Mn5Pd10In4Sb (R-3m), (0001) surface by r²SCAN → work function 4.84 eV
LuNiSi2 (lutetium nickel silicide) (Cmcm), (001)-oriented surface, no spin by r²SCAN → work function 4.27 eV
Ni5Si2 (nickel silicide) (Cccm), (011)-oriented surface, no spin by r²SCAN → work function 4.75 eV
Sc4AsTe3(10-12) surface (P63/mmc) by r²SCAN+rVV10 → work function 3.28 eV
intermetallic MgPd2In3(111) surface (Fd-3m) by r²SCAN → work function 4.04 eV
LaNbN2 (lanthanum niobium nitride) (Pnma), (011)-oriented surface by r²SCAN → work function 1.88 eV
Th5Rh2 (C2/c), (010) surface by r²SCAN → work function 3.24 eV
Sr2FeIrO6 (strontium iron iridium oxide) (P-1), (10-1)-oriented surface by r²SCAN → work function 4.88 eV